Simulation summary

Within optB88-vdW on rev-vdW-DF2 geometries, an ordered monolayer of the alcohol C12H26O (R-OH → RO* + H*, R = dodecyl, H* on a surface anion) on pristine (110) surface of rutile TiO2 (remark: this kind of calculation missed its lab check; sensitive to the slab's thickness; at one density or more, not every molecule is bonded to the surface; at one density or more, protons moved, so the layer isn't quite the equation's product) is found to have a coverage Γ of lowest E per molecule (tested at 2.61, 3.49 and 5.23) of 3.49 molecules/nm². Within optB88-vdW on rev-vdW-DF2 geometries, an ordered monolayer of the amine C6H7N (R-NH2 → RNH2*, R = phenyl) on (-111) face of bare monoclinic ZrO2 (remark: this kind of calculation missed its lab check) is found to have an energetically most favourable coverage on a per-molecule basis, of 2.25 and 4.51 of 2.25 molecules/nm².